First-principles data

Formula, Space group, Theory, Result
Mn3AlC, Pm-3m, DFT-r2SCAN, theoretical band-gap energy 0.00 eV
RbAgHg2I6, P1, DFT-HSE06, theoretical E_g^dir 2.50 eV
CsI4, P2_1/c, r²SCAN+rVV10, formation enthalpy -0.77 eV/atom
Eu3SnTeI6, R3m, r²SCAN+rVV10, calculated density 5.54 g cm⁻³; decomposition energy ΔE_d (compound minus competing phases) 108 meV per atom; E_coh 3.45 eV/atom